formula, case, theory, remark, quadrupole coupling C_Q of ⁷¹Ga [MHz]
a-InGaZnO₄ model prepared by cooling at 3 K/ps, "Ga atom (bonded to 4 O at 1.85 to 1.95 Å), quenched sample no. 7, free of defects", LAK on r2SCAN geometries, such values missed their lab check; a learned potential made the glass, -13.1